amorphous InGaZnO4 (cooled at 270 K/ps), Ga atom (with a share of the trapped electrons; neighbours O at 1.84, 1.91 and 1.95 Å; nearest metal Ga at 2.46 Å; 3.04 Å from the defect) at interstitial H (charge -1; as a hydroxyl; nearest metals Zn at 2.6 Å, In at 2.6 Å, In at 2.7 Å, Ga at 3.0 Å and In at 3.4 Å); HSE06 ΔSCF on r2SCAN geometries (remark: not checked against measurements; a learned potential made the glass; metals trap two of the electrons, and in HSE06 such forms are almost never as stable as charge +1; without the cell's charged background, about 0.2 eV higher per unit of positive charge); XPS chemical shift ΔE<sub>b</sub> of the Ga 2p level relative to its mean in the defect-free film: -0.28 eV
amorphous Ga<sub>2</sub>O<sub>3</sub>, Ga atom (with a share of the trapped electrons; neighbours O at 1.90, 1.91 and 1.96 Å; nearest metal Ga at 2.49 Å; 1.59 Å from the defect) at an O vacancy holding one H (charge -1; as H on metal; the missing O was bonded to 3 Ga; nearest metals Ga at 1.6 Å, Ga at 1.6 Å, Ga at 2.1 Å, Ga at 3.3 Å and Ga at 3.4 Å); r2SCAN ΔSCF (remark: not checked against measurements; a learned potential made the glass; metals trap two of the electrons, and in HSE06 such forms are almost never as stable as charge +1; without the cell's charged background, about 0.2 eV higher per unit of positive charge); XPS chemical shift ΔE<sub>b</sub> of the Ga 2p level relative to its mean in the defect-free film: -0.30 eV
a-GaZnO (Ga:Zn = 5:1), Ga atom (neighbours O at 1.85, 1.86, 1.91 and 1.92 Å; nearest metal Ga at 3.18 Å; 2.85 Å from the defect) at an O vacancy (charge +2; the missing O was bonded to 2 Ga and 1 Zn; nearest metals Ga at 2.0 Å, Zn at 2.4 Å, Ga at 2.9 Å, Ga at 3.0 Å and Ga at 3.1 Å); LAK ΔSCF on r2SCAN geometries (remark: not checked against measurements; a learned potential made the glass; includes a lasting rearrangement of the glass; without the cell's charged background, about 0.2 eV higher per unit of positive charge); XPS chemical shift ΔE<sub>b</sub> of the Ga 2p level relative to its mean in the defect-free film: 0.82 eV
amorphous indium gallium zinc oxide with an atomic ratio of In:Ga:Zn = 1:2:1, Ga atom (neighbours O at 1.81, 1.82 and 1.90 Å; H at 1.61 Å; nearest metal Zn at 2.77 Å; 1.61 Å from the defect) at an O vacancy holding one H (charge +1; as H on metal; the missing O was bonded to 1 In, 2 Ga and 1 Zn; nearest metals Ga at 1.8 Å, Ga at 2.1 Å, In at 2.2 Å, Zn at 2.4 Å and Zn at 3.6 Å); HSE06 ΔSCF on r2SCAN geometries (remark: not checked against measurements; a learned potential made the glass; without the cell's charged background, about 0.2 eV higher per unit of positive charge); XPS chemical shift ΔE<sub>b</sub> of the Ga 2p level relative to its mean in the defect-free film: 0.02 eV
amorphous indium gallium zinc oxide with an atomic ratio of In:Ga:Zn = 3:1:2, Ga atom (neighbours O at 1.82, 1.83, 1.86 and 1.90 Å; nearest metal Ga at 3.13 Å), defect-free, quenched sample 3; HSE06 ΔSCF on r2SCAN geometries (remark: not checked against measurements; a learned potential made the glass); XPS chemical shift ΔE<sub>b</sub> of the Ga 2p level relative to its mean in the defect-free film: 0.16 eV